With PBEsol, we obtain for Al6P5As [C2] a polycrystalline longitudinal elastic wave velocity vl of 7.436 km s⁻¹, an aggregate shear-wave velocity VS of 4.141 km s⁻¹ and a Debye temperature from elastic constants of 498.9 K.

Calculations on a neutral missing vanadium atom (site 1 of 2) in V2HfCaO8 [I-4m2] (36-atom supercell, referenced to the pure elements) with r²SCAN yield an E_form of 13.43 eV.